DFT results

CCSD(T) at the basis limit predicts that the SiHCl + H₃C–SnH₃ insertion reaction has an insertion barrier of 41.70 kJ/mol, a reaction energy of -231.71 kJ/mol and a singlet-triplet gap of the attacker of 148.18 kJ/mol.

PET-MAD (a learned potential) gives a (10-12) grain boundary in Ru with S for its roomy atom and S for its tight atom a segregation energy per defect of -0.806 eV, a boundary energy of -0.765 J/m² and an excess volume of 1.56 Å.

r²SCAN predicts that the Ga-on-Si substitution with 7 Ti and 2 Si neighbours in the film of the a-Ti₀.₅₀Si₀.₅₀-on-Si contact (site 8, sample 15) has a volume added by the dopant of 2.46 Å³, an energy left once the dopant is taken out of 0.0026 eV and a volume change left once the dopant is taken out, in size of 0.16 Å³.

PET-MAD (a learned potential) predicts that C hop via O–Si⁴⁺–O in a-SiO₂ (model A, site 100, θ(Si–O–Si) = 144°, 140°, strain ε = +0.2%) has an energy change in the hop of -0.215 eV and a migration barrier of 2.44 eV.

r²SCAN predicts that In for Si in plane 2 (site 2, with 4 Si as neighbours) at a contact of amorphous Ti0.50Si0.50 on Si, wide sample 4 has a volume added by the dopant of 6.22 Å³, an energy left once the dopant is taken out of 0.00056 eV and a volume change left once the dopant is taken out, in size of 0.24 Å³.

r²SCAN (VASP, relaxed) gives O–Si⁴⁺–O hop of Na in a-SiO₂ (model D, site 18, θ(Si–O–Si) = 116°, 148°) an energy change in the hop of 0.421 eV and a migration barrier of 3.64 eV.

PET-MAD (a learned potential) gives oxygen on a monolayer of Cu on Ni on Cu(111) a O adsorption energy at 1/4 ML of -2.55 eV, a O adsorption energy from 1/4 to 1/2 ML of -1.32 eV, a O adsorption energy from 1/2 to 1 ML of 0.329 eV and a upright O vibration at 1/4 ML of 483 cm⁻¹.

the mean of r²SCAN and BEEF-vdW gives oxygen adsorbed on Ag(111) a O adsorption energy at 1/4 ML of -0.35 eV, a O adsorption energy from 1/4 to 1/2 ML of 0.601 eV, a O adsorption energy from 1/2 to 1 ML of 1.60 eV, a change in work function at 1/4 ML of 1.2 eV, a upright O vibration at 1/4 ML of 373 cm⁻¹ and an energy of swapping the top two layers under oxygen of 0.00 eV/atom.

PET-MAD (a learned potential) gives H migration along the O–Al–O path in amorphous SiO₂ with Al substituted for Si⁴⁺ (model E, site 31, Si–O–Si angles 120° and 120°) an energy change in the hop of 0.343 eV and a migration barrier of 1.11 eV.

LDA (CP2K, unrelaxed, minimal basis) predicts that a (101̄5)-plane grain boundary in elemental Ru has a specific resistance of 0.5243 fΩ m².

PET-MAD (a learned potential, unrelaxed) gives In in a void of the film (site 2, with 3 Ge and 4 Si as neighbours) at a contact of amorphous Ti0.50(Si,Ge)0.50 on Si0.5Ge0.5, sample 15 a segregation energy from the bulk of 0.586 eV.

HSE gives Si hopping along C(for Si³⁺)-O-Si⁴⁺ at a Si(001)/SiO2 interface, model B (across 1: Si-O-Si 123°) at -2.0% strain an energy change in the hop of 1.91 eV and a migration barrier of 3.07 eV.

r²SCAN predicts that wide sample 6 of the contact of amorphous Ti₀.₅₀Si₀.₅₀ on silicon with Si replaced by As at plane 4, site 6 (4 Si neighbours) has a volume added by the dopant of 1.19 Å³, an energy left once the dopant is taken out of 0.00082 eV and a volume change left once the dopant is taken out, in size of 0.22 Å³.

HSE06 (CP2K, on relaxed structures) gives N hopping along C(for Si⁴⁺)-O-Si⁴⁺ in amorphous SiO2, model A (across 1: Si-O-Si 119°) a formation energy relative to the atom in crystalline Si of 1.49 eV, an energy change in the hop of 0.846 eV and a migration barrier of 0.846 eV.

PET-MAD (a learned potential, unrelaxed) predicts that the indium dopant replacing silicon at site 3 of plane 2, next to 2 Ni, 2 Ge and 2 Si atoms, at the interface between Si₀.₅Ge₀.₅ and amorphous Ni₀.₅₀(Si,Ge)0.50 (sample 3) has a segregation energy from the bulk of 0.603 eV.

the mean of r²SCAN and BEEF-vdW predicts that oxygen on a monolayer of Ru on Rh(111) at +8.5% strain has a O adsorption energy at 1/4 ML of -3.46 eV, a upright O vibration at 1/4 ML of 386 cm⁻¹ and an energy of swapping the top two layers under oxygen of 0.041 eV/atom.

PET-MAD (a learned potential) predicts that a Σ27(115) grain boundary in Rh has a boundary energy of 1.26 J/m² and an excess volume of 0.324 Å.

PET-MAD (a learned potential, grain ang: 18, relaxed ang: 12) gives form 2 of the Σ5(100) twist CSL boundary in Mo a boundary energy of 2.27 J/m² and an excess volume of 0.270 Å.

HSE06 (VASP, on a learned potential's structure) predicts that P hopping along Si⁰-Ge(for Si³⁺)-O at a Si(110)/SiO2 interface, model C (entry 40: Si-Si 2.34 Å, Si-O-Si 140°) has a formation energy relative to the atom in crystalline Si of 2.71 eV and an energy change in the hop of 0.0325 eV.

OrbMol (a learned potential, on PBE0 structures) gives the Al(SiH₃) + H₃Si–SiH₃ insertion reaction an insertion barrier of 88.64 kJ/mol, a reaction energy of -103.35 kJ/mol and a singlet-triplet gap of the attacker of 124.12 kJ/mol.

PET-MAD (a learned potential, grain ang: 18, relaxed ang: 13) gives a Σ5 twist (100) grain boundary in Cu with its roomy atom taken out and its tight atom taken out a segregation energy per defect of 0.0332 eV, a boundary energy of 2.05 J/m² and an excess volume of 0.784 Å.

PET-MAD (a learned potential) predicts that S hopping along Ge(for Si¹⁺)-Te(for O)-Si⁴⁺ at a Si(111)/SiO2 interface, model C (across 20: Si-O-Si 135°) has an energy change in the hop of 0.00439 eV and a migration barrier of 1.22 eV.

r²SCAN (VASP, relaxed) predicts that the Sb-doped a-Ti₀.₃₃(Si,Ge)0.67/Si₀.₅Ge₀.₅ interface (sample 1, dopant on Si site 10 of the film, next to 6 Ti, 1 Ge and 1 Si) has a segregation energy from the bulk of -0.417 eV, a shift of the electron barrier of -0.148 eV and a volume added by the dopant of 15.7 Å³.

PET-MAD (a learned potential) gives a Σ13(134) grain boundary in Rh with F at interstitial sites 1 and 2 a segregation energy per defect of -1.90 eV, a boundary energy of -0.225 J/m² and an excess volume of 0.760 Å.

PET-MAD (a learned potential) gives the Ge jump between two O neighbors of Si⁴⁺ around site 8 in oxygen-deficient amorphous SiO₂ (one O vacancy, Si-O-Si = 118° and 128°) an energy change in the hop of -3.71 eV and a migration barrier of 0 eV.

HSE gives the Si⁰–Si³⁺–S migration pathway of boron, with sulfur in place of oxygen, for entry 1 (2.34 Å Si–Si bond, 115° Si–O–Si angle) in model E of the Si(110)–SiO₂ interface at an applied strain of -3.0% and a net charge of +1 an energy change in the hop of -0.283 eV and a migration barrier of 0.687 eV.

MP2 (Psi4) predicts that the insertion of Al(CH3) into H3SiH2Si-F has a binding energy of the complex of 8.65 kJ/mol, an insertion barrier of 9.34 kJ/mol and a reaction energy of -196.86 kJ/mol.

r²SCAN (our DFT code, free layers: 2, k points: 12, layers: 4) gives oxygen on -2%-strained Sc_ML/Zr(0001) a O adsorption energy at 1/4 ML of -6.36 eV and a change in work function at 1/4 ML of -0.31 eV.

PET-MAD (a learned potential) predicts that O adsorbed on monolayer Mo on Tc(0001) has a O adsorption energy at 1/4 ML of -5.44 eV, a O adsorption energy from 1/4 to 1/2 ML of -4.94 eV, a O adsorption energy from 1/2 to 1 ML of -4.57 eV and a upright O vibration at 1/4 ML of 535 cm⁻¹.

the mean of r²SCAN and BEEF-vdW predicts that an oxygen adlayer on a Re(0001) slab strained by -1% has a O adsorption energy at 1/4 ML of -3.49 eV, a O adsorption energy from 1/4 to 1/2 ML of -3.36 eV, a change in work function at 1/4 ML of 0.16 eV, a upright O vibration at 1/4 ML of 556 cm⁻¹ and an energy of swapping the top two layers under oxygen of 0.00 eV/atom.

HSE06 + spin-orbit coupling predicts that the B dopant occupying void site 3, surrounded by 3 Ti, 4 Ge and 1 Si atoms, in the film of amorphous-Ti₀.₅₀(Si,Ge)0.50-on-Si₀.₅Ge₀.₅ contact sample 16 has a segregation energy from the bulk of -0.236 eV and a shift of the electron barrier of 0.0447 eV.

PET-MAD (a learned potential, unrelaxed) predicts that B-doped a-Ti₀.₅₀Si₀.₅₀/Si contact sample 10 (dopant on Si site 1, layer 1, coordination: 1 Ti + 4 Si) has a segregation energy from the bulk of -0.237 eV.